Simulation summary

Within GGA-PBEsol, trigonal Mg3Pd4Ga2 intermetallic in P-3m1 (ε_biax = +2.4% in the (0001) plane) (remark: doubtful) is found to have an energy relative to the unstrained cell of 12.30 meV/atom.
BaScAuTe3 in Cmcm (-2.4% biaxial strain in the (001) plane) was studied in PET-OMat-S+D3(BJ) (machine-learned potential), where its energy relative to the unstrained cell equals 10.97 meV/atom and its mean in-plane stress, positive in tension equals -2.640 GPa.
Within r²SCAN, monoclinic barium lanthanum niobium oxide Ba2LaNbO6 in C2/m (uniaxially strained by +3% along [010]) is found to have an energy relative to the unstrained cell of 5.937 meV/atom and a uniaxial stress, positive in tension of 4.082 GPa.
In5AlP4As2 in P3m1 (+3% biaxial strain in the (11-20) plane) was studied in r²SCAN, where its energy relative to the unstrained cell equals 18.87 meV/atom and its mean in-plane stress, positive in tension equals 3.805 GPa.
rhombohedral lanthanum aluminum sulfide LaAlS3 in R-3c (uniaxially strained by +3% along [1-100]) was studied in PET-MAD-S 1.6 (machine-learned potential), where its energy relative to the unstrained cell equals 5.212 meV/atom and its uniaxial stress, positive in tension equals 2.832 GPa.
Sr3Ga3Ge2TaO14 in P321 (+1% biaxial strain in the (0001) plane) was studied in GGA-PBEsol, where its energy relative to the unstrained cell equals 1.273 meV/atom and its mean in-plane stress, positive in tension equals 1.494 GPa.
SiSn in Cm (-1.5% biaxial strain in the (001) plane) was studied in PET-OMat-S (machine-learned potential), where its energy relative to the unstrained cell equals 4.334 meV/atom and its mean in-plane stress, positive in tension equals -1.564 GPa.
Within PET-MAD-S 1.6 (machine-learned potential), tetragonal Nb7Mo intermetallic in P4/mmm (ε_biax = +0.75% in the (110) plane) is found to have an energy relative to the unstrained cell of 0.431 meV/atom and a mean in-plane stress, positive in tension of 0.643 GPa.
cubic magnesium tin selenide Mg2SnSe4 in Fd-3m (ε_biax = +1.6% in the (001) plane) was studied in PET-OMAD-S+D3(BJ) (machine-learned potential), where its energy relative to the unstrained cell equals 2.351 meV/atom and its mean in-plane stress, positive in tension equals 1.065 GPa.
double perovskite Cs2NaYbCl6 (ε_biax = +1.2% in the (001) plane) was studied in GGA-PBEsol (remark: 4f levels left out), where its energy relative to the unstrained cell equals 0.992 meV/atom and its mean in-plane stress, positive in tension equals 0.541 GPa.
SnGeBi4Te8 in Cm (+3% uniaxial strain along [010], other dimensions held) was studied in r²SCAN+D3(BJ), where its energy relative to the unstrained cell equals 6.278 meV/atom and its uniaxial stress, positive in tension equals 1.989 GPa.
Within GGA-PBEsol, hexagonal molybdenum digermanide in P6_222 (ε_biax = +0.75% in the (0001) plane) is found to have an energy relative to the unstrained cell of 1.653 meV/atom and a mean in-plane stress, positive in tension of 2.345 GPa.
Within r²SCAN, trigonal Sr6Pt2Au intermetallic in P-31m (ε_biax = -2.4% in the (0001) plane) is found to have an energy relative to the unstrained cell of 7.222 meV/atom and a mean in-plane stress, positive in tension of -1.243 GPa.
monoclinic magnesium zinc cadmium oxide Mg4ZnCdO6 in C2 (ε = +2% along [010], all other strain components zero) was studied in PET-MAD-S 1.6 (machine-learned potential), where its energy relative to the unstrained cell equals 3.626 meV/atom and its uniaxial stress, positive in tension equals 5.574 GPa.
Within MACE-MPA-0 (machine-learned potential), monoclinic ordered AlP0.25As0.25Sb0.5 in Cm (uniaxially strained by +3% along [001]) is found to have an energy relative to the unstrained cell of 5.492 meV/atom and a uniaxial stress, positive in tension of 2.311 GPa.
rhombohedral indium aluminum antimonide In6AlSb7 in R3m (uniaxially strained by -1.5% along [1-100]) was studied in r²SCAN, where its energy relative to the unstrained cell equals 1.563 meV/atom and its uniaxial stress, positive in tension equals -0.957 GPa.
Within SevenNet-0 (machine-learned potential), orthorhombic RhAlCu2 intermetallic in Pmm2 ((001) biaxial strain, ε∥ = -3%, ε⊥ = 0) is found to have an energy relative to the unstrained cell of 22.82 meV/atom and a mean in-plane stress, positive in tension of -9.869 GPa.
Pb6S2SeTe3 in Pmmm (+1.5% biaxial strain in the (001) plane, other dimensions held) was studied in GGA-PBEsol, where its energy relative to the unstrained cell equals 4.593 meV/atom and its mean in-plane stress, positive in tension equals 1.533 GPa.
Within SevenNet-0 (machine-learned potential), Mg3P2 in C2/m (-0.8% biaxial strain in the (001) plane) is found to have an energy relative to the unstrained cell of 0.932 meV/atom and a mean in-plane stress, positive in tension of -0.932 GPa.
Within GFN1-xTB (tight binding), trigonal Ga2InPAs2 in P3m1 (ε_biax = +3% in the (0001) plane) is found to have an energy relative to the unstrained cell of 15.01 meV/atom and a mean in-plane stress, positive in tension of 3.193 GPa.
Within EAM (force field), orthorhombic TaTiCo6 intermetallic in Pmm2 ((001) biaxial strain, ε∥ = +2%, ε⊥ = 0) is found to have an energy relative to the unstrained cell of 11.99 meV/atom and a mean in-plane stress, positive in tension of 7.295 GPa.
orthorhombic Co2Pt intermetallic in Cmcm (uniaxially strained by -1.2% along [100]) was studied in DFT-LDA, where its energy relative to the unstrained cell equals 1.360 meV/atom and its uniaxial stress, positive in tension equals -2.977 GPa.
Within PET-MAD-S 1.6 (machine-learned potential), monoclinic BaCF in C2/m ([100]–[010] shear strain: +3%) is found to have an energy relative to the unstrained cell of 1.609 meV/atom and a shear stress of 0.752 GPa.
Within CHGNet 0.3.0 (machine-learned potential), B11 TiAu in P4/nmm (+0.8% uniaxial strain along [001]) (remark: doubtful: it relaxed to a cell whose proportions differ from the given one's by over 8%) is found to have an energy relative to the unstrained cell of 0.187 meV/atom and a uniaxial stress, positive in tension of 0.479 GPa.